Calculated properties

With HSE06, we obtain for a neutral Ga interstitial in orthorhombic Ba2GaSi3 [Fmmm] (relative to the pure elements, supercell of 24 atoms) (remark: doubtful: it includes the strain energy of another functional's geometry) a ΔEf of 3.81 eV.